With Boltzmann equation in the hybrid HSE06, we obtain for RbMn4O8 (space group C2/m) (remark: without scattering by spins) a maximum-to-minimum directional phonon thermal conductivity ratio at room temperature from HSE06 of 11.0, a HSE06 lattice thermal conductivity along the least conductive direction at room temperature of 1.24 W/mK and a HSE06-BTE ⟨κl⟩ at room temperature of 8.75 W/mK.

With Boltzmann equation in the hybrid HSE06, we obtain for Sr₂Mn₂OSe₂F₂ (space group I4/mmm) (remark: without scattering by spins) a maximum-to-minimum directional phonon thermal conductivity ratio at room temperature from HSE06 of 2, a HSE06 lattice thermal conductivity along the least conductive direction at room temperature of 1.02 W/mK and a HSE06-BTE ⟨κl⟩ at room temperature of 1.69 W/mK.